gas-phase SiH2Cl2 oxidative addition to the (acac)Cu fragment giving (acac)CuH(SiHCl2), acac: acetylacetonate by transition-state theory with Eckart tunneling on PBE0-D3(BJ)//ωB97X-D3(BJ) (remark: the same calculation in ωB97M-V missed its lab check on rates; a lower saddle may exist; needs a change of spin, so may be far slower; may be far slower at low pressure; a path in another spin may be far faster) → log10(k_∞/cm³ molecule⁻¹ s⁻¹) at 100 °C on the triplet surface -40.3, log10(k_∞/cm³ molecule⁻¹ s⁻¹) at 200 °C on the triplet surface -34.9, log10(k_∞/cm³ molecule⁻¹ s⁻¹) at 300 °C on the triplet surface -31.4, log10(k_∞/cm³ molecule⁻¹ s⁻¹) at 400 °C on the triplet surface -28.9
fluorinated rutile SnO2(110), with 4.7 terminal F and 4.7 bridging F per nm², etch step *SnF2 + *O + HF(g) + HF(g) → *SnF2-F + *O-H + HF(g) (HF splitting its H-F bond over SnF2 and O, with a second HF as the proton's relay), at a site with one Sn that starts bonded to O at 2.02, O at 2.02, O at 2.03, O at 2.03, F at 2.08 and F at 2.08 Å, 1.29 nm² cell by HSE06-D3(BJ)//r2SCAN+rVV10 (remark: sensitive to the slab's thickness) → calculated initial thin-slab band gap including surface states 3.25 eV, energy of the highest occupied state of the initial slab, referenced to vacuum -10.97 eV, slab conduction band minimum (CBM) including surface states, relative to vacuum, before reaction -7.72 eV, calculated band gap of the thin slab at the transition state, including surface states 3.28 eV, calculated gap between the highest occupied and lowest unoccupied levels of the thin slab, surface states included, after the step and loss of any gaseous product 3.27 eV, highest occupied energy level of the slab relative to vacuum after the reaction step and removal of any gaseous product -11.11 eV
regular Al-O bond near the HfO2(100) (orthorhombic)/Al2O3 (amorphous) interface, 1.1 Å into the amorphous Al2O3 from interface 1, total charge 0, reaction: Al-O + H2 → Al-H + H-O by r2SCAN+rVV10 + transition-state theory with a kT/h prefactor (remark: one path at one site in one model; may include a change elsewhere in the stack; r2SCAN's zero-point terms may not suit the hybrids; not checked against measurements) → log10(k_f/s⁻¹) with zero-point energy correction at 125 °C 4.2, log10(k_f/s⁻¹) with zero-point energy correction at 400 °C 8.0, base-10 logarithm of the reverse rate constant (s⁻¹) including zero-point energy at 125 °C 7.9, base-10 logarithm of the reverse rate constant (s⁻¹) including zero-point energy at 400 °C 10.2
*HCOOH → *HCOO + *H on CO*-precovered Ir(211), 9.1 CO* nm⁻², slab cell with a surface area of 1.09 nm² by harmonic transition-state theory on RPBE//rev-vdW-DF2 → log₁₀(k_−1/s⁻¹), reverse step, per site with θ = 1 for each reacting adsorbate, T = 300 °C 5.9
beta-Ga2O3 (C2/m), Cl on O's site next to Li on Ga's site, charge +1, spin 1, on the Ga site with 4 O at a mean 1.84 Å and the O site with 3 Ga at a mean 1.91 Å, about Cs symmetry, nucleus: Ga with 6 O at 1.93 to 2.07 Å, 1.99 Å from the atom with the most spin, mean of 2 alike by HSE06 → ⁶⁹Ga nuclear quadrupole coupling eQV_zz/h 11.6 MHz, nuclear quadrupole coupling asymmetry η 0.43, local spin population from Voronoi analysis -0.006 electrons, spin-up minus spin-down s occupation in the atom's PAW sphere -0.004 electrons, N_p↑ − N_p↓ in the atom's PAW sphere -0.006 electrons
non-crystalline In-Zn oxide of metal composition In:Zn = 2:1, In atom (bonded to 5 O; 3.84 Å from the defect) at an O vacancy (charge +2; the missing O was bonded to 3 In; nearest metals In at 2.3 Å, In at 2.7 Å, In at 2.8 Å, Zn at 2.9 Å and Zn at 3.0 Å) by HSE06 on r2SCAN geometries (remark: such values missed their lab check, which had only other elements; a learned potential made the glass; includes a lasting rearrangement of the glass) → ¹¹⁵In NQCC (C_Q) 358 MHz
rutile O2Ti, complex of F on the O site and F on the O site (FO–FO), charge +1, spin 1/2, about C1 symmetry, nucleus: Ti with 6 O at 2.01 to 2.04 Å, with the most spin by HSE06 (remark: not checked against measurements; this charge is never the stable one) → quadrupole coupling constant eQV_zz/h for titanium-47 36.9 MHz, nuclear quadrupole coupling asymmetry η 0.07
C-type O3Sc2, Nb on the Sc site (NbSc), Wyckoff site 8a, coordination number 6 with O ligands, mean distance 2.12 Å, optimal growth conditions for this dopant, elemental-referenced chemical potentials -0.1 eV (Nb) and -3.15 eV (Sc) by r2SCAN with HSE06 band edges (remark: not checked against measurements) → formation energy in the +2 charge state with the Fermi level at the valence band maximum -6.79 eV, formation energy in the +1 charge state with the Fermi level at the valence band maximum -3.22 eV, formation energy in the 0 charge state with the Fermi level at the valence band maximum 1.22 eV, formation energy in the -1 charge state with the Fermi level at the valence band maximum 6.09 eV, formation energy in the -2 charge state with the Fermi level at the valence band maximum 11.48 eV, E_form (E_F at midgap) -1.10 eV